First-principles data

Boltzmann equation in r2SCAN+rVV10 run on Rb2BaSnTe4 (P21212), temperature: 300 finished: mean lattice thermal conductivity in r2SCAN with dispersion forces at 300 K = 0.49 W/(m K), lattice thermal conductivity in its worst direction at 300 K by the Boltzmann equation in r2SCAN = 0.33 W/(m K), ratio of the best direction's lattice thermal conductivity to the worst's at 300 K by the Boltzmann equation in r2SCAN = 1.92, mean width of the phonons, as a share of their frequency, at 300 K by the Boltzmann equation in r2SCAN = 3.28 %, share of the lattice thermal conductivity that is tunnelling between modes at 300 K by the Boltzmann equation in r2SCAN = 23.30 %
Boltzmann equation in r2SCAN+rVV10 run on BiIn2Cs4Sb3 (Cmcm), temperature: 300 finished: mean lattice thermal conductivity in r2SCAN with dispersion forces at 300 K = 0.28 W/(m K), lattice thermal conductivity in its worst direction at 300 K by the Boltzmann equation in r2SCAN = 0.16 W/(m K), ratio of the best direction's lattice thermal conductivity to the worst's at 300 K by the Boltzmann equation in r2SCAN = 2.64, mean width of the phonons, as a share of their frequency, at 300 K by the Boltzmann equation in r2SCAN = 5.14 %, share of the lattice thermal conductivity that is tunnelling between modes at 300 K by the Boltzmann equation in r2SCAN = 28.98 %